Compound	Symmetry	System	Theory	Remark	Result
(100) orthorhombic IrF4 surface	Fdd2	t_film = 14.0 Å	HISS	-	magnetic moment per atom 0.3 Bohr magnetons per atom
(101) tetragonal Rb2TeCl2Br4 surface	I4/m	t_film = 12.2 Å	r²SCAN	-	mean NN distance 2.815 Å; film thickness measured between the outermost atomic centers 9.556 Å; smallest interatomic separation 2.550 Å
Pb8Sn2S5Se5	P-1	In substituting for Sn, 1 in 4	GGA-PBEsol	-	a-axis lattice constant 4.212 Å; lattice parameter b 7.272 Å; c 17.42 Å; average distance from the impurity site to the 6 nearest atoms 2.817 Å; change in average atomic volume -0.198 %
SrTe	P63/mmc	-	GGA-PBEsol	-	volume per atom 37 A^3/atom
Sr4CaO5	I4/m	(110) surface, 5.6 Å film	HSE06	-	calculated electronic band gap 3.0 eV
tetragonal Ti4O5	I4/m	cadmium at the titanium position, 1-in-16 replacement	HSE06	doubtful: the cell isn't fully relaxed	substitutional energy 3.7 eV
(010) tetragonal Hf2Ni2AlSb surface	I-42d	t_film = 10.5 Å	HISS+SOC	-	calculated electronic band gap 0.2 eV
monoclinic Ba4Bi2O	P21/m	neutral barium vacancy (site 2 of 3), cell size N_atoms = 28	r²SCAN	doubtful: the cell, or its vacuum, may be too small for this result	mean radial displacement of the defect's first coordination shell (positive outward) 0.145 Å; maximum change in position of a host atom 0.960 Å
(10-10) trigonal In2GaAs2Sb surface	P-3m1	t_film = 3.4 Å	vdW-DF2	-	workfunction 4.4 eV
La2Sc	-	(110) film, about 10 Å thick, with Ag for the outermost La	r²SCAN	-	DOS within ~0.2 eV of EF 1.188 states/eV per atom
Sr3Ca5	R-3m	(11-20) surface, 8.0 Å film	optB88-vdW	doubtful: it includes the strain energy of another functional's geometry	surface energy per unit area 0.5 J/m²
YScInAl	F-43m	neutral Y vacancy, 32-atom cell, from the pure elements	r²SCAN+D3(BJ)-ATM+SOC	doubtful: it includes the strain energy of another functional's geometry	ΔEf 1.2 eV
(010) orthorhombic Ta2WMo2 surface	Fmm2	t_film = 6.8 Å	HSE06	-	workfunction 4.9 eV
(010) triclinic Pd4Au7 surface	P-1	t_film = 9.7 Å	GGA-PBEsol	-	workfunction 5.2 eV
C38-type MnAlGe	-	chromium at the manganese position, 1-in-8 replacement	MS-PBEl	doubtful: it includes the strain energy of another functional's geometry	substitutional energy 0.2 eV
rhombohedral Hf3ZrIr2Ga6	R3m	-	r²SCAN	-	calculated density 12.02 g/cc; mean NN distance 2.722 Å; a-axis lattice constant 5.199 Å; c 25.32 Å; mean nearest-neighbour (NN) distance of hafnium for a coordination number of 16 3.076 Å; mean nearest-neighbour (NN) distance of zirconium for a coordination number of 16 3.078 Å
rhombohedral Na2AgPbCl6	R3	sulfur at the chlorine position (site 2 of 2), 1-in-24 replacement	GGA-PBEsol	-	DOS within ~0.4 eV of EF 0.285 states/eV per atom
Y2ZnSn	P21/m	(001) surface, 7.9 Å film	r²SCAN	-	surface energy per unit area 1.3 J/m²
(110) tetragonal Au4Al3 surface	I4/mmm	t_film = 4.9 Å	r²SCAN	-	mean NN distance 2.611 Å; film thickness measured between the outermost atomic centers 2.681 Å; smallest interatomic separation 2.577 Å
(001) tetragonal YNbO4 surface	-	t_film = 13.6 Å	MACE-MPA-0 (machine-learned potential)	-	surface energy per unit area 0.7 J/m²
orthorhombic ordered W1.5Mo1.5Al	Pmm2	indium at the aluminum position (site 1 of 2), 1-in-8 replacement	GGA-PBEsol	-	substitutional energy 1.7 eV
trigonal Pd2AuTe6	P-31m	neutral hydrogen interstitial defect, cell size N_atoms = 27	LDA	doubtful: the cells may differ in a second way, such as a distortion that only some of them made, so their differences needn't come from the stated change	DOS within ~0.4 eV of EF 0.491 states/eV per atom
bridgmanite (MgSiO3)	-	arsenic at the oxygen position (4-fold site), 1-in-24 replacement	r²SCAN+D3(BJ)	-	total magnetic moment per cell 1 μ_B; maximum local spin moment 0.260 μ_B
monoclinic Sc2Ir3Rh3B4	P2/m	-	LDA	-	DOS within ~0.4 eV of EF 0.436 states/eV per atom